First-principles data

Q: What does harmonic transition-state theory on optB88-vdW//rev-vdW-DF2 give for the reaction SiH2I* → SiH2* + I* on Mo(111) (remark: the same calculation in rev-vdW-DF2 missed its lab check on barriers; no saddle, as the path falls straight to the products; a reactant or product has no intact minimum)?
A: The log10 of the reverse rate constant in s⁻¹ at 300 °C, per site at unit coverages is -3.1.

Task: estimate the harmonic transition-state theory on rev-vdW-DF2 result for the reaction H2O* + F* → HF* + OH* on Rh(111) precovered with 11.9 F per nm² (1.01 nm² cell) (remark: this method missed its lab check on clean surfaces' barriers; an adsorbed state may be short-lived; the barrier may be too low, as DFT didn't follow the whole path).
Answer: log10 of the reverse rate constant in s⁻¹ at 300 °C, per site at unit coverages 2.9

Q: What does harmonic transition-state theory on optB88-vdW//rev-vdW-DF2 give for the reaction Ru(C2H5)Cp(CO)2* → Ru(C2H4)Cp(CO)2* + H* on Ru(0001) (remark: the same calculation in rev-vdW-DF2 missed its lab check on barriers; a ligand is bound by another atom than usual; an adsorbate's ring lies on the surface, and has nearly left its metal)?
A: The log10 of the reverse rate constant in s⁻¹ at 300 °C, per site at unit coverages is -6.2.

Task: estimate the harmonic transition-state theory on RPBE//rev-vdW-DF2 result for the elementary step SiHCl3* → SiHCl2* + Cl* on tetragonal WSi2(112) (Si termination) with CH3 pre-adsorbed at 4.8 per nm² (lateral cell area: 1.24 nm²) (remark: the surface itself rearranges; the layer rearranges into a higher form than its reference, and a lower one may exist; the barrier may be too high, as the path starts above the reactants' lowest state).
Answer: log10 of the reverse rate constant in s⁻¹ at 300 °C, per site at unit coverages 4.9

Q: What does harmonic transition-state theory on RPBE//rev-vdW-DF2 give for the surface reaction NH3_ads → NH2_ads + H_ads on Ir(111) with 2.9 × 10¹⁴ cm⁻² of preadsorbed CH2CHCH2 (lateral cell area: 1.03 nm²)?
A: The log10 of the reverse rate constant in s⁻¹ at 300 °C, per site at unit coverages is 5.5 and the decadic logarithm of the reactive sticking coefficient at 300 °C in the absence of blocking by the layer is -13.3.

Q: What does harmonic transition-state theory on RPBE//rev-vdW-DF2 give for Cl transfer from adsorbed SiH2Cl2 to the surface, leaving adsorbed SiH2Cl, on Si-terminated C54-TiSi2(111) already bearing 4.4 CH3CH(CH3)O per square nanometer (lateral cell area: 1.36 nm²) (remark: the surface itself rearranges; the layer rearranges into a higher form than its reference, and a lower one may exist; the layer has a lower arrangement that the search missed; counts from the reactant's rearranged layer; the top may be too high, as its layer is in a higher form than the reactant's; the search may have missed a lower arrangement of the layer; getting through the layer probably has a higher barrier)?
A: The log10 of the reverse rate constant in s⁻¹ at 300 °C, per site at unit coverages is 8.9.

Task: estimate the harmonic transition-state theory on optB88-vdW//rev-vdW-DF2 result for CHNH(a) → CNH(a) + H(a) on Ti5Si3(0001)-Si/Ti (remark: the same calculation in rev-vdW-DF2 missed its lab check on barriers; the program warned about an electronic state; an adsorbed atom has sunk below the surface; the barrier may be too low, as DFT didn't follow the whole path).
Answer: log10 of the reverse rate constant in s⁻¹ at 300 °C, per site at unit coverages -4.2

Q: What does harmonic transition-state theory on RPBE//rev-vdW-DF2 give for the reaction SiHCl3* → SiHCl2* + Cl* on Ru/Si-terminated CsCl-type RuSi(110) precovered with 16.5 Ru per nm² (0.97 nm² cell) (remark: the surface itself rearranges; the program warned about an electronic state; an adsorbed state may be short-lived; the saddle is mainly another motion than the bond's breaking; further bonds break past the saddle)?
A: The log10 of the reverse rate constant in s⁻¹ at 300 °C, per site at unit coverages is -8.5.

Q: What does harmonic transition-state theory on optB88-vdW//rev-vdW-DF2 give for Al(iPr-amd)(C2H5)2* -> Al(C2H5)2* + iPr-amd* on the Al-terminated (100) surface of NiAl (iPr-amd: N,N'-diisopropylacetamidinate) (remark: the same calculation in rev-vdW-DF2 missed its lab check on barriers)?
A: The log10 of the reverse rate constant in s⁻¹ at 300 °C, per site at unit coverages is 1.7 and the base-10 logarithm of the reactive sticking coefficient at 300 °C is 0.0.

Q: What does harmonic transition-state theory on rev-vdW-DF2 give for the reaction AlH2(acac)* → AlH(acac)* + H* on Al-terminated Ni2Al3(10-11) (acac: acetylacetonate) (remark: this method missed its lab check on barriers)?
A: The log10 of the reverse rate constant in s⁻¹ at 300 °C, per site at unit coverages is 9.6 and the base-10 logarithm of the reactive sticking coefficient at 300 °C is 0.0.

Q: What does harmonic transition-state theory on RPBE//rev-vdW-DF2 give for the surface reaction SiH2Cl2* → SiH2Cl* + Cl* over CoSi(100) (Co/Si termination) at a Me-amd coverage of 3.2 per nm² (1.56 nm² cell, Me-amd: N,N'-dimethylacetamidinate) (remark: the layer rearranges into a lower form than its reference; the layer has a lower arrangement that the search missed)?
A: The log10 of the reverse rate constant in s⁻¹ at 300 °C, per site at unit coverages is -0.9.

Task: estimate the harmonic transition-state theory on optB88-vdW//rev-vdW-DF2 result for Si2H6* → 2 SiH3* on mixed Ni/Si-terminated NiSi(111) with 1.7 CH2CHCH2/nm² preadsorbed (lateral cell area: 1.16 nm²) (remark: the same calculation in rev-vdW-DF2 missed its lab check on clean surfaces' barriers; the saddle has no imaginary mode on a rigid slab; the surface itself rearranges; an earlier saddle may be higher).
Answer: log10 of the reverse rate constant in s⁻¹ at 300 °C, per site at unit coverages -2.8 and decadic logarithm of the reactive sticking coefficient at 300 °C in the absence of blocking by the layer -1.9

Q: What does harmonic transition-state theory on RPBE//rev-vdW-DF2 give for the reaction Ru(EtCp)2* → Ru(cyclo[C(CH2CH2)CHCHCHCH])(EtCp)* + H* on Al/Ru-terminated RuAl(110) (remark: an adsorbate's ring lies on the surface, and has nearly left its metal)?
A: The log10 of the reverse rate constant in s⁻¹ at 300 °C, per site at unit coverages is 1.3.

Task: estimate the harmonic transition-state theory on RPBE//rev-vdW-DF2 result for Zn(C2H5)2F(ads) → Zn(C2H5)2(ads) + F(ads) on the W(110) surface (remark: further bonds break past the saddle).
Answer: log10 of the reverse rate constant in s⁻¹ at 300 °C, per site at unit coverages 11.6

Q: What does harmonic transition-state theory on rev-vdW-DF2 give for the reaction SiH4* → SiH3* + H* on Si-terminated PtSi(011) (axes b < a < c) precovered with 15.8 Si per nm² (1.58 nm² cell) (remark: this method missed its lab check on clean surfaces' barriers; the surface itself rearranges; the layer rearranges into a lower form than its reference; an adsorbed state may be short-lived; the search may have missed a lower arrangement of the layer)?
A: The log10 of the reverse rate constant in s⁻¹ at 300 °C, per site at unit coverages is -3.0.

Task: estimate the harmonic transition-state theory on rev-vdW-DF2 result for the reaction Co(cyclo[C(CHCH3)CHCHCHCH])* → Co* + cyclo[C(CHCH3)CHCHCHCH]* on Co/Si-terminated CoSi2(110) (remark: this method missed its lab check on barriers).
Answer: log10 of the reverse rate constant in s⁻¹ at 300 °C, per site at unit coverages 5.0